Calculated properties

Cu$_2$Cs$_3$Br$_5$ (space group No. 62)
functional: r2SCAN+rVV10
Cs 5p orbital occupancy per atom: 6.0
VBM-referenced center of mass of the occupied Cs 5p partial DOS: -8.28 eV
Cu 3d orbital occupancy per atom: 9.9
VBM-referenced center of mass of the occupied Cu 3d partial DOS: -0.95 eV
Br 4p orbital occupancy per atom: 5.7
VBM-referenced center of mass of the occupied Br 4p partial DOS: -3.01 eV

CuAsOSe (space group No. 4)
functional: r2SCAN
O 2p orbital occupancy per atom: 4.7
VBM-referenced center of mass of the occupied O 2p partial DOS: -5.14 eV
Se 4p orbital occupancy per atom: 4.6
VBM-referenced center of mass of the occupied Se 4p partial DOS: -3.67 eV

Eu$_2$H$_2$ICl (space group No. 99)
functional: r2SCAN
I 5p orbital occupancy per atom: 5.2
VBM-referenced center of mass of the occupied I 5p partial DOS: -4.27 eV
Cl 3p orbital occupancy per atom: 5.4
VBM-referenced center of mass of the occupied Cl 3p partial DOS: -5.54 eV

SnFeLi$_2$O$_4$ (space group No. 15)
functional: r2SCAN+U
O 2p orbital occupancy per atom: 5.2
VBM-referenced center of mass of the occupied O 2p partial DOS: -3.91 eV